Computed values

DFT-HSE06 gives Zn$_6$S$_3$Se$_2$Te in P3m1, #156 (biaxial ε$_∥$ = +1.5%, (0001) plane) a lowest optical phonon at the zone centre (negative if imaginary) of 33.20 cm⁻¹.

TASK gives CrGe$_2$ (chromium germanide) in P6$_2$22, #180 (at the lattice parameters of CrSi$_2$) a calculated band gap of 0.47 eV.

DFT-PBEsol gives Al$_4$C$_2$SSe in I$\bar{4}$, #82 a static dielectric constant of 11.3.

DFT-PBEsol gives Mg$_3$Zn$_3$S$_2$Te$_4$ in P1, #1 a transverse speed of sound in a polycrystal of 2.047 km/s and an elastic Debye temperature of 228.1 K.

DFT-HSE06 gives MgZn$_3$Se$_2$Te$_2$ in P3m1, #156 (pressure: 8 GPa) a lattice constant a of 4.037 Å, a lattice constant c of 13.55 Å, a density of 5.502 g/cm³, a mean distance to the nearest neighbour of 2.459 Å, a shortest distance from Mg to its first shell of neighbours of 2.612 Å and a longest distance from Mg to its first shell of neighbours of 2.658 Å.

DFT-PBEsol predicts that CaAgZnAl$_2$ intermetallic in Imm2, #44 (at the lattice parameters of SrAgZnAl$_2$) has a resistivity at 300 K of 16.7 μΩ cm.

DFT-PBEsol gives MoP2 in C2/m (-3% biaxial strain in the (001) plane) (remark: doubtful: the average over energy may be far from the value at the Fermi level itself, and can even change the other way) a density of states within about 0.2 eV of the Fermi level of 0.203 states/eV per atom.

DFT-r2SCAN predicts that MgSnTe$_2$ (magnesium tin telluride) in P3m1, #156 (remark: doubtful) has an electron effective mass of 0.42 m_e.